Calculated properties

| formula | space group | case | functional | remark | result |
|---|---|---|---|---|---|
| wurtzite ZnO | P63mc | interstitial O, net spin 1 μB at charge +1 and 0 μB at charge 0 | DD-r2SCAN + one-dimensional multiphonon theory with HSE06 coupling | such values missed their lab check badly, and real capture can be far faster | direct MPE hole capture cross section at 300 K (initial charge 0) 1.2e-15 cm² |
| cassiterite (SnO2) | - | vanadium on the Sn site, net spin 0 μB at charge +1 and 1 μB at charge 0 | HSE06 + one-dimensional multiphonon theory | other routes probably dominate; such values missed their lab check badly, and real capture can be far faster | direct MPE hole capture cross section at 300 K (initial charge 0) 7.6e-18 cm²; direct MPE hole capture cross section at 150 K (initial charge 0) 9.4e-18 cm²; direct MPE hole capture cross section at 450 K (initial charge 0) 6.7e-18 cm²; hole trapping coefficient at 300 K via direct multiphonon emission, trap charge state 0 prior to capture 7.5e-11 cm³/s; local Arrhenius activation energy of the cross-section for capturing a hole at charge 0, near 300 K -0.01 eV |
| ZrHfO4 | Pc, No. 7 | Au on the Hf site (AuHf), net spin 0 μB at charge -1 and 1 μB at charge -2 | r2SCAN + one-dimensional multiphonon theory with HSE06 coupling | the host also self-traps holes; other routes probably dominate; depends on where the coupling is taken; such values missed their lab check badly, and real capture can be far faster | direct MPE hole capture cross section at 300 K (initial charge -2) 2.5e-18 cm² |
| wurtzite AlN | P63mc, No. 186 | Mo on the Al site (MoAl), net spin 3 μB at charge 0 and 4 μB at charge -1, in a metastable form at charge 0 | DD-r2SCAN + one-dimensional multiphonon theory with HSE06 coupling | the carrier changes its orbital on the way; such values missed their lab check badly, and real capture can be far faster | σ_n(T = 300 K) for direct multiphonon capture of an electron at a defect of charge 0 5.6e-19 cm² |
| monoclinic ZrO2 | P21/c | Sb on Zr's site, net spin 1 μB at charge 0 and 0 μB at charge -1 | HISS + one-dimensional multiphonon theory with HSE06 coupling | one charge is never the lowest (negative U); the host also self-traps holes; other routes probably dominate; such values missed their lab check badly, and real capture can be far faster | direct MPE hole capture cross section at 300 K (initial charge -1) 1.1e-24 cm² |
| InGaZnO4 | P2/m | vacancy of In next to interstitial H, with its cations ordered, on the In site with 6 O neighbours at a mean 2.19 Å, net spin 1 μB at charge +1 and 0 μB at charge 0 | HISS + one-dimensional multiphonon theory with HSE06 coupling | one charge is never the lowest (negative U); such values missed their lab check badly, and real capture can be far faster | σ_n(T = 300 K) for direct multiphonon capture of an electron at a defect of charge +1 2.4e-14 cm² |
| rutile TiO2 | P42/mnm, No. 136 | Os on the Ti site (OsTi), net spin 2 μB at charge +2 and 3 μB at charge +1 | HISS + one-dimensional multiphonon theory with HSE06 coupling | the carrier changes its orbital on the way; depends on the cell's size; the host also self-traps holes; from an extrapolated curve; depends on where the coupling is taken; such values missed their lab check badly, and real capture can be far faster | direct MPE hole capture cross section at 300 K (initial charge +1) 1.2e-17 cm² |
| 4H-SiC | P63mc | interstitial Ru, net spin 1 μB at charge -1 and 0 μB at charge -2 | r2SCAN + one-dimensional multiphonon theory with HSE06 coupling | the carrier changes its orbital on the way; such values missed their lab check badly, and real capture can be far faster | σ_n(T = 300 K) for direct multiphonon capture of an electron at a defect of charge -1 1.7e-16 cm² |
| monoclinic HfO2 | P21/c | S on O's site next to a vacancy of O, on the O site with 3 Hf neighbours at a mean 2.08 Å and the O site with 3 Hf neighbours at a mean 2.08 Å, net spin 1 μB at charge +1 and 0 μB at charge 0, in a metastable form at charge 0 | HISS + one-dimensional multiphonon theory with HSE06 coupling | other routes probably dominate; depends on where the coupling is taken; such values missed their lab check badly, and real capture can be far faster | σ_n(T = 300 K) for direct multiphonon capture of an electron at a defect of charge +1 1.3e-18 cm² |
| Si-I | - | In-Cr pair (In_Si–Cr_i), net spin 4 μB at charge +1 and 5 μB at charge 0 | r2SCAN + one-dimensional multiphonon theory with HSE06 coupling | from an extrapolated curve; other routes probably dominate; such values missed their lab check badly, and real capture can be far faster | direct MPE hole capture cross section at 300 K (initial charge 0) 7.1e-16 cm² |
| zinc-blende BN | - | vanadium on the B site, net spin 0 μB at charge +2 and 1 μB at charge +1 | r2SCAN + one-dimensional multiphonon theory with HSE06 coupling | depends on where the coupling is taken; such values missed their lab check badly, and real capture can be far faster | direct MPE hole capture cross section at 300 K (initial charge +1) 3.1e-24 cm² |
| wurtzite GaN | - | As-vacancy pair (AsN–VN), net spin 1 μB at charge +2 and 0 μB at charge +1 | HSE06 + one-dimensional multiphonon theory | one charge is never the lowest (negative U); other routes probably dominate; such values missed their lab check badly, and real capture can be far faster | σ_n(T = 300 K) for direct multiphonon capture of an electron at a defect of charge +2 4.6e-24 cm²; σ_n(T = 450 K) for direct multiphonon capture of an electron at a defect of charge +2 3.7e-22 cm²; C_n (300 K, direct multiphonon capture, defect charge q = +2 before capture) 1.2e-16 cm³/s; E_σ for electron capture near 300 K, initial charge state q = +2 0.26 eV |
| monoclinic Ga2O3 | - | vacancy-H pair (V_Ga–H_i), on the Ga site with 4 O neighbours at a mean 1.84 Å, net spin 1 μB at charge +1 and 2 μB at charge 0, in a metastable form at charge +1 | HISS + one-dimensional multiphonon theory with HSE06 coupling | may be a broken-symmetry spin state; one charge is never the lowest (negative U); the spin is unsure; the carrier's state changes on the way, so the curve is extrapolated; from an extrapolated curve; other routes probably dominate; such values missed their lab check badly, and real capture can be far faster | σ_n(T = 300 K) for direct multiphonon capture of an electron at a defect of charge +1 1.3e-23 cm² |
| rock-salt MgO | - | interstitial H atom (H_i), net spin 1 μB at charge 0 and 0 μB at charge -1 | r2SCAN + one-dimensional multiphonon theory with HSE06 coupling | one charge is never the lowest (negative U); other routes probably dominate; such values missed their lab check badly, and real capture can be far faster | direct MPE hole capture cross section at 300 K (initial charge -1) 2.7e-22 cm² |
| β-Si3N4 | P63/m | Al on Si's site next to C on Si's site, net spin 1 μB at charge 0 and 0 μB at charge -1, in a metastable form at charge -1 | HISS + one-dimensional multiphonon theory with HSE06 coupling | from an extrapolated curve; other routes probably dominate; such values missed their lab check badly, and real capture can be far faster | direct MPE hole capture cross section at 300 K (initial charge -1) 2.8e-16 cm² |
| zinc-blende SiGe | F-43m, No. 216 | vacancy-H pair (V_Si–H_i), an ordered alloy, net spin 1 μB at charge 0 and 2 μB at charge -1 | r2SCAN + one-dimensional multiphonon theory with HSE06 coupling | the spin is unsure; other routes probably dominate; such values missed their lab check badly, and real capture can be far faster | σ_n(T = 300 K) for direct multiphonon capture of an electron at a defect of charge 0 3.5e-21 cm² |
| rhombohedral AlLaO3 | - | Sb on the Al site (SbAl), net spin 1 μB at charge +1 and 0 μB at charge 0 | r2SCAN + one-dimensional multiphonon theory with HSE06 coupling | one charge is never the lowest (negative U); other routes probably dominate; such values missed their lab check badly, and real capture can be far faster | σ_n(T = 300 K) for direct multiphonon capture of an electron at a defect of charge +1 2.8e-18 cm² |
| α-Al2O3 | R-3c, No. 167 | N-vacancy pair (NO–VO), net spin 1 μB at charge +2 and 0 μB at charge +1, in a metastable form at charge +2 | DD-r2SCAN + one-dimensional multiphonon theory with HSE06 coupling | such values missed their lab check badly, and real capture can be far faster | direct MPE hole capture cross section at 300 K (initial charge +1) 1.1e-19 cm² |
| alpha-BeO | - | O vacancy (VO), net spin 0 μB at charge +2 and 1 μB at charge +1 | r2SCAN + one-dimensional multiphonon theory with HSE06 coupling | such values missed their lab check badly, and real capture can be far faster | direct MPE hole capture cross section at 300 K (initial charge +1) 6e-22 cm² |
| zircon-type ZrSiO4 | - | Zr vacancy (VZr), net spin 0 μB at charge 0 and 1 μB at charge -1, in a metastable form at charge -1 | DD-r2SCAN + one-dimensional multiphonon theory with HSE06 coupling | a lower electronic state was found; one charge is never the lowest (negative U); the carrier changes its orbital on the way; near or past the s-wave limit, so it only shows fast capture; such values missed their lab check badly, and real capture can be far faster | direct MPE hole capture cross section at 300 K (initial charge -1) 2.2e-13 cm² |
| tetragonal TiSrO3 | I4/mcm, No. 140 | Tc on the Ti site (TcTi), net spin 2 μB at charge +1 and 3 μB at charge 0 | DD-r2SCAN + one-dimensional multiphonon theory with HSE06 coupling | the carrier changes its orbital on the way; depends on the cell's size; may include a distortion of the host itself; from an extrapolated curve; such values missed their lab check badly, and real capture can be far faster | direct MPE hole capture cross section at 300 K (initial charge 0) 2.8e-17 cm² |
| CuAu-type GaInAs2 | - | Pd on the Ga site (PdGa), net spin 1 μB at charge 0 and 0 μB at charge -1 | HISS + one-dimensional multiphonon theory with HSE06 coupling | from an extrapolated curve; such values missed their lab check badly, and real capture can be far faster | direct MPE hole capture cross section at 300 K (initial charge -1) 1.3e-14 cm² |
| diamond-cubic Ge | Fd-3m, No. 227 | B-N pair (BGe–NGe), net spin 0 μB at charge 0 and 1 μB at charge -1 | HSE06 + one-dimensional multiphonon theory | the pair isn't bound at some charges; from an extrapolated curve; other routes probably dominate; such values missed their lab check badly, and real capture can be far faster | σ_n(T = 300 K) for direct multiphonon capture of an electron at a defect of charge 0 2.4e-15 cm²; σ_n(T = 150 K) for direct multiphonon capture of an electron at a defect of charge 0 9.7e-16 cm²; σ_n(T = 450 K) for direct multiphonon capture of an electron at a defect of charge 0 4.3e-15 cm²; C_n (300 K, direct multiphonon capture, defect charge q = 0 before capture) 6e-08 cm³/s; E_σ for electron capture near 300 K, initial charge state q = 0 0.04 eV; direct MPE hole capture cross section at 300 K (initial charge -1) 7.6e-21 cm² |
| zinc-blende AsGa | F$\bar{4}$3m | substitutional Tc on the Ga site, total magnetic moment 1 μB for q = +1 and 0 μB for q = 0 | r2SCAN + one-dimensional multiphonon theory with HSE06 coupling | other routes probably dominate; such values missed their lab check badly, and real capture can be far faster | direct MPE hole capture cross section at 300 K (initial charge 0) 6.7e-18 cm² |
| alpha-quartz GeO2 | P3121 | Ti on Ge's site, net spin 1 μB at charge +1 and 0 μB at charge 0 | HSE06 + one-dimensional multiphonon theory | the same atoms are lower as another defect; from an extrapolated curve; such values missed their lab check badly, and real capture can be far faster | direct MPE hole capture cross section at 300 K (initial charge 0) 1.3e-17 cm²; direct MPE hole capture cross section at 150 K (initial charge 0) 1.4e-18 cm²; direct MPE hole capture cross section at 450 K (initial charge 0) 4.2e-17 cm²; hole trapping coefficient at 300 K via direct multiphonon emission, trap charge state 0 prior to capture 4.7e-11 cm³/s; local Arrhenius activation energy of the cross-section for capturing a hole at charge 0, near 300 K 0.08 eV |